Calculated properties

Task: estimate the r²SCAN molecular dynamics result for one impact of a neutral 50 eV Ar atom on bare TiN(100) slab (normal incidence, aimed 0.1 Å from the highest atom (N), path passing 0.10 Å from N at the top and 0.10 Å from Ti 2.2 Å below the top, slab at 0 K, depth below the host's highest atom (negative above)) (remark: one trajectory, not a mean).
Answer: kinetic energy of the impinging particle at a simulation time of 26.3 fs 7.29 eV, kinetic energy of the impinging particle at a simulation time of 48.5 fs 0.51 eV, kinetic energy of the impinging particle at a simulation time of 112.3 fs 2.57 eV, kinetic energy of the impinging particle at a simulation time of 143.1 fs 5.29 eV, kinetic energy of the impinging particle at a simulation time of 167.1 fs 6.20 eV and kinetic energy of the impinging particle at a simulation time of 191.2 fs 6.24 eV